Calculated properties

Q: What does r2SCAN on r2SCAN+rVV10 geometries give for a freestanding (101)-oriented rutile TiO2 (P42/mnm) film 6 cation layers thick (2×1 cell, with 1 × (3 O replaced by 2 N) on each face per 50 Å² cell) (remark: not checked against measurements)?
A: The specific surface energy (mean of both faces, relative to the crystal and free NH3 and H2O at 0 K) is 2.27 J m-2, the total energy change from the clean film per replacement of 3 O by 2 N, with NH3 uptake and H2O release (exothermic if negative) is 3.230 eV and the magnitude of the vacuum-level step across the film is 0.00 eV.

Q: What does rev-vdW-DF2 give for an ordered monolayer of the alkene C20H40 (C-H* + R-CH=CH2 → C-CH2CH2R*, R = octadecyl) on H-covered diamond(111) with one H per top C site (3.65 molecules per nm², 1 per cell) (remark: not checked against measurements)?
A: The grafting energy per molecule from the vapour onto the ungrafted surface (favourable when negative) is -1.69 eV and the grafting energy per unit area from the vapour onto the ungrafted surface (negative = favourable) is -6.2 eV/nm².

Q: What does LAK on r2SCAN geometries give for an O atom (bonded to 1 In, 1 Ga and 1 Zn; 3.84 Å from the defect) at an O vacancy holding two H (charge +2; as one H on metal and a hydroxyl; the missing O was bonded to 2 In and 2 Zn; nearest metals In at 2.1 Å, In at 2.2 Å, Zn at 2.6 Å, Zn at 3.1 Å and Zn at 3.2 Å) in amorphous indium gallium zinc oxide with an atomic ratio of In:Ga:Zn = 2:1:3 (remark: such values missed their lab check; a learned potential made the glass)?
A: The C_Q(¹⁷O) is 4.52 MHz.

Q: What does HSE give for a Ga vacancy with added H near the interface of Si3N4 on the polar faces of Al0.25Ga0.75N (3.2 Å into the Al0.25Ga0.75N from interface 1, the metal face, (0001), of Al0.25Ga0.75N against Si3N4) (remark: one site in one model; this method missed its lab check)?
A: The isotropic 14N hyperfine splitting constant of the atom bearing the most spin density, in the 0 charge state is 16.7 MHz.

Q: What does HISS give for Cr on Al's site in zinc-blende AlAs [F-43m] (net spin 3 μB at charge 0 and 4 μB at charge -1)?
A: The ΔQ (0/-1) is 2.29 amu^½ Å and the ΔR_max between charge states 0 and -1 is 0.12 Å.

Q: What does G0W0@ωB97X-D3(BJ)//ωB97X-D3(BJ) give for gaseous TaPhF4 (name: tetrafluoro(phenyl)tantalum) (remark: not checked against measurements)?
A: The E_B of occupied level 7 (numbered from the HOMO, degenerate levels grouped) is 14.8 eV, the E_B of occupied level 8 (numbered from the HOMO, degenerate levels grouped) is 15.0 eV, the E_B of occupied level 9 (numbered from the HOMO, degenerate levels grouped) is 15.1 eV, the E_B of occupied level 10 (numbered from the HOMO, degenerate levels grouped) is 15.1 eV, the E_B of occupied level 11 (numbered from the HOMO, degenerate levels grouped) is 15.5 eV and the E_B of occupied level 12 (numbered from the HOMO, degenerate levels grouped) is 15.6 eV.

Task: estimate the HSE06 on r2SCAN geometries result for an O atom (bonded to 3 In and 1 Zn; to 3 In without the defect; 3.89 Å from the defect) at interstitial H (charge -1; as a hydroxyl; nearest metals Ga at 2.3 Å, Ga at 2.4 Å, In at 2.8 Å, In at 2.8 Å and Zn at 2.9 Å) in amorphous In-Ga-Zn oxide (In:Ga:Zn = 1:1:2) (remark: such values missed their lab check; a learned potential made the glass; it may ionize in a larger cell; metals trap two of the electrons, and in HSE06 such forms are almost never as stable as charge +1; includes a lasting rearrangement of the glass; the sign means little, as η is near 1).
Answer: C_Q(¹⁷O) 3.48 MHz

Task: estimate the GGA-PBEsol result for randomly placed S atoms on Ru sites in Ru [P63/mmc] (6.2 per 100 lattice sites).
Answer: density of states at the Fermi level 0.86 states/(eV atom)